First-principles data

compound; case; functional; remark; result
amorphous Si₃N₄ surface with 4.3 NH₂ nm⁻² and 4.3 NH nm⁻²; "reaction [C6H5S]* + Ru(tmm)(CO)3 → [C6H5S]Ru(tmm)(CO)2* + CO (Ru(tmm)(CO)3 = tricarbonyl(trimethylenemethane)ruthenium) at a full inhibitor layer of benzenethiol (bound by PhSH + NH2* → C6H5S* + NH3; 3.4 per nm²), less one molecule per cell,, surface cell area 1.16 nm², p = 10 Pa"; transition-state theory on ωB97M-V//r2SCAN+rVV10; "not checked against measurements; its edge-sharing tetrahedra may be unusually reactive; no saddle was found; one patch of a glass that a learned potential made; the products lie above the transition state; the slab has a lower form; with estimated vibrations"; log10 of the reaction probability per surface collision at 250 °C -16.4
the gas-phase silylation WOCl4 + SiHCl3 → WO(SiCl3)Cl3 + HCl; -; transition-state theory with Eckart tunneling on ωB97M-V//ωB97X-D3(BJ); not checked against measurements; "log10 of the per-collision reaction probability at 100 °C in the high-pressure limit -27.7; log10 of the per-collision reaction probability at 200 °C in the high-pressure limit -23.1; log10 of the per-collision reaction probability at 300 °C in the high-pressure limit -20.0; log10 of the per-collision reaction probability at 400 °C in the high-pressure limit -17.8"